[DFT (r2SCAN)] TiVMoN3 in R3, anion: N: hydrolysis energy (forming NH3) = -1.01 eV per H₂O
[DFT (r2SCAN)] Sc12Hf11WN24 in P-3m1, anion: N: hydrolysis energy (forming NH3) = -1.69 eV per H₂O
[r2SCAN+rVV10] Li4Ca3Si2N6 in C2/m, anion: N: hydrolysis energy (forming NH3) = -2.79 eV per H₂O